B2H6 on unpassivated, bare Ta(110), coverage 0.81 per nm², reacted: split into 2 × BH2 (on Ta) and 2 × H (on Ta), 4 B-H bonds opened; r2SCAN+rVV10; shortest bond length between an B atom of the adsorbate and an Ta atom of the surface 2.28 Å; shortest bond length between an H atom of the adsorbate and an Ta atom of the surface 1.95 Å